First-principles data

## GaAlO3 [R3c], neutral V_{Ga} defect, cell size N_atoms = 40
optB88-vdW results
total spin magnetic moment of the cell: 3 Bohr magnetons
maximum site-projected spin moment: 0.433 Bohr magnetons

## In2PAs [P-4m2], neutral V_{As} defect, cell size N_atoms = 32
DFT-PBEsol results
remark: doubtful
total spin magnetic moment of the cell: 0.494 Bohr magnetons
maximum site-projected spin moment: 0.028 Bohr magnetons

## LiCaIrH6 [F-43m], Zn_{Li} defect, on 1 of 4 sublattice sites
DFT-PBE results
remark: doubtful
total spin magnetic moment of the cell: 0.234 Bohr magnetons
maximum site-projected spin moment: 0.030 Bohr magnetons

## GeSiC2 [P3m1], neutral H_{i} defect, cell size N_atoms = 36
DFT-r2SCAN results
total spin magnetic moment of the cell: 1 Bohr magnetons
maximum site-projected spin moment: 0.068 Bohr magnetons

## Cd5Se2Te3 [Cm], Sb_{Te} defect (site 1 of 3), on 1 of 9 sublattice sites
DFT-PBE results
remark: doubtful: the moment doesn't fit the electron count, so bands are partly filled on this k-mesh
total spin magnetic moment of the cell: 0.556 Bohr magnetons
maximum site-projected spin moment: 0.086 Bohr magnetons

## Al4SnO8 [C2/m], N_{O} defect (next to 4 Al), on 1 of 24 sublattice sites
PBE+D3(BJ) results
total spin magnetic moment of the cell: 1 Bohr magnetons
maximum site-projected spin moment: 0.426 Bohr magnetons

## AlN [F-43m], Zn substituting for Al, 12.5% Zn
DFT-PBE results
total spin magnetic moment of the cell: 0.995 Bohr magnetons
maximum site-projected spin moment: 0.157 Bohr magnetons

## RbCl [R-3m], Se_{Cl} defect, (111)-oriented, in-plane biaxial strain of +1%, 1 of 16 sites doped
DFT-PBE results
total spin magnetic moment of the cell: 1 Bohr magnetons

## InAl5N6 [Cm], neutral V_{N} defect (site 3 of 6), cell size N_atoms = 36
mBJ results
total spin magnetic moment of the cell: 1 Bohr magnetons
maximum site-projected spin moment: 0.093 Bohr magnetons

## SrGaSnH [P3m1], Bi_{Sn} defect, on 1 of 9 sublattice sites
DFT-r2SCAN results
remark: doubtful
total spin magnetic moment of the cell: 0.250 Bohr magnetons
maximum site-projected spin moment: 0.011 Bohr magnetons

## HfTiO4 [I-4m2], vanadium replacing Ti, on 1 of 5 sublattice sites
WC results
total spin magnetic moment of the cell: 1 Bohr magnetons
maximum site-projected spin moment: 0.849 Bohr magnetons

## Ni2Cu3 [R-3m], Pt_{Ni} defect, 25% Pt-doped
DFT-r2SCAN results
remark: doubtful
total spin magnetic moment of the cell: 1.165 Bohr magnetons
maximum site-projected spin moment: 0.459 Bohr magnetons

## BP, neutral P vacancy in a sheet, 32-atom cell
DFT-PBE results
total spin magnetic moment of the cell: 1 Bohr magnetons
maximum site-projected spin moment: 0.056 Bohr magnetons

## ZnNi3O4 [R-3m], neutral V_{O} defect (next to 4 Ni and 2 Zn), cell size N_atoms = 32
DFT-PBEsol results
total spin magnetic moment of the cell: 0.000 Bohr magnetons
maximum site-projected spin moment: 1.284 Bohr magnetons

## half-Heusler YNiBi [F-43m], neutral Y_{i} defect, cell size N_atoms = 24
DFT-PBEsol results
remark: doubtful: the moment doesn't fit the electron count, so bands are partly filled on this k-mesh
total spin magnetic moment of the cell: 0.597 Bohr magnetons
maximum site-projected spin moment: 0.044 Bohr magnetons

## MgCdZn2O4 [R3m], N_{O} defect (next to 4 Zn), +0.75% biaxial strain in the (0001) plane (indexed on the ordered cell), 6.25% N doping
PBE+D3 results
total spin magnetic moment of the cell: 1 Bohr magnetons
maximum site-projected spin moment: 0.481 Bohr magnetons

## GeSi3O8 [P2/m], N_{O} defect (site 4 of 4), 6.25% N-doped
r2SCAN+rVV10 results
total spin magnetic moment of the cell: 1 Bohr magnetons
maximum site-projected spin moment: 0.599 Bohr magnetons

## La2GaAlO6 [R-3], Pb_{Ga} defect, on 1 of 4 sublattice sites
PBE+D3(BJ) results
total spin magnetic moment of the cell: 1 Bohr magnetons
maximum site-projected spin moment: 0.434 Bohr magnetons

## CsZnBP2O8 [P-1], Ge substituting for P (site 2 of 2), 1 in 4
DFT (LDA) results
total spin magnetic moment of the cell: 1 Bohr magnetons
maximum site-projected spin moment: 0.198 Bohr magnetons

## alpha-quartz SiO2 [P3221], N substituting for O, 1 in 18
DFT-r2SCAN results
total spin magnetic moment of the cell: 1 Bohr magnetons
maximum site-projected spin moment: 0.545 Bohr magnetons

## Hf3TiO8 [I-42m], neutral H interstitial, 24-atom cell
DFT-r2SCAN results
total spin magnetic moment of the cell: 1 Bohr magnetons
maximum site-projected spin moment: 0.597 Bohr magnetons

## InAlPAs [Pmm2], S_{As} defect, 12.5% S-doped
revPBE results
remark: doubtful: the moment doesn't fit the electron count, so bands are partly filled on this k-mesh
total spin magnetic moment of the cell: 0.668 Bohr magnetons
maximum site-projected spin moment: 0.077 Bohr magnetons

## Li4H3O3Br [P21/m], Co_{Li} defect (site 1 of 3), 6.25% Co-doped
DFT-PBE results
total spin magnetic moment of the cell: 2 Bohr magnetons
maximum site-projected spin moment: 1.799 Bohr magnetons

## O1-NiO2 [P-3m1], neutral F interstitial, 27-atom cell
DFT (LDA) results
remark: doubtful: the moment doesn't fit the electron count, so bands are partly filled on this k-mesh
total spin magnetic moment of the cell: 0.533 Bohr magnetons
maximum site-projected spin moment: 0.085 Bohr magnetons